DFT results

When the reaction H2* + F* → HF* + H* on Si-terminated C54-TiSi2(111) is calculated with optB88-vdW//rev-vdW-DF2 (remark: the same calculation in rev-vdW-DF2 missed its lab check; DFT didn't follow the whole path), the activation barrier from the separately adsorbed reactants is 1.24 eV.
When Si (Fd-3m) with B on 1.56% of the Si sites (7.7×10²⁰ cm⁻³) (periodic array of neutral dopants, at the undoped r2SCAN lattice, no spin-orbit coupling) is calculated with r²SCAN (remark: not checked against measurements), the shift of the valence band edge on doping (aligned at the host's cores) is 0.082 eV, the spectral weight kept by the valence band edge is 99 %, the share of the valence band edge on B is 2.2 %, the shift of the conduction band edge on doping (aligned at the host's cores) is 0.069 eV, the spectral weight kept by the conduction band edge is 100 % and the share of the conduction band edge on B is 0.6 %.
When a free pair of neutral strontium and antimony atoms (lowest state found, head-on (180° c.m. scattering), c.m. energies) is calculated with scalar-relativistic PBE0 (remark: not checked against measurements), the distance of closest approach (at 1 eV) is 2.321 Å, the distance of closest approach (at 3 eV) is 2.136 Å, the distance of closest approach (at 10 eV) is 1.857 Å, the distance of closest approach (at 30 eV) is 1.558 Å, the distance of closest approach (at 100 eV) is 1.231 Å and the distance of closest approach (at 300 eV) is 0.948 Å.
We ran transition-state theory on r2SCAN+rVV10 on the reaction Mo(CO)6 → MoC6O6(NH2)* (in which the surface's Si-N bond parts, with what it took from the surface in brackets) at a full inhibitor layer of 1,2,4-triazole (bound by triazole + NH2* → C2H2N3* + NH3; 3.4 per nm²) on a-Si3N4 slab terminated by NH2 (4.3 nm⁻²) and NH (4.3 nm⁻²) (in-plane cell area 1.16 nm², pressure of the gas 10 Pa) (remark: not checked against measurements; its edge-sharing tetrahedra may be unusually reactive; one patch of a glass that a learned potential made; the slab has a lower form; with estimated vibrations) and found that its log10 of the net rate per site in s⁻¹, ignoring competing reactions (150 °C) is -16.5, its log10 of the net rate per site in s⁻¹, ignoring competing reactions (250 °C) is -13.4 and its log10 of the net rate per site in s⁻¹, ignoring competing reactions (350 °C) is -11.3.
When Nb2CS MAX phase (P6_3/mmc, no. 194) (after r2SCAN structural relaxation) is calculated with PBEsol + Boltzmann transport with a constant mean free path (remark: the same calculation in r2SCAN missed its lab check; a component's sign depends on the scattering that is assumed; so anisotropic that a polycrystal's value can lie far from the mean), the ordinary weak-field Hall coefficient at 295 K (negative if electron-like) (field along a) is 0.530 ×10⁻¹⁰ m³/C, the ordinary weak-field Hall coefficient at 295 K (negative if electron-like) (field along c) is -0.100 ×10⁻¹⁰ m³/C and the ordinary weak-field Hall coefficient at 295 K (negative if electron-like) (averaged over directions) is 0.320 ×10⁻¹⁰ m³/C.
We ran vdW-DF2 on HF on clean Ni(111) (non-dissociative adsorption, θ = 1.20 nm⁻²) (remark: the same calculation in r2SCAN+rVV10 missed its lab check) and found that its adsorption energy (negative if bound) is -0.15 eV.
When an O atom (bonded to N) of intact adsorbed NO on uncovered (111) face of iridium (coverage 0.98 × 10¹⁴ cm⁻²) is calculated with r2SCAN ΔSCF on r2SCAN+rVV10 geometries, the core-level O 1s binding energy (from the Fermi level, calibrated to one measured line) is 530.45 eV.
We ran r2SCAN on r2SCAN+rVV10 geometries on an unsupported (001) slab of rutile TiO2 (space group P42/mnm) containing 10 cation layers ((2×2) cell, 4 NH3(ads)/84 Å² on each side) (remark: not checked against measurements; these methods wrongly put other TiO2 phases below rutile) and found that its energy relative to the bulk rutile (P42/mnm) phase and free NH3 at 0 K is 159.5 meV per cation.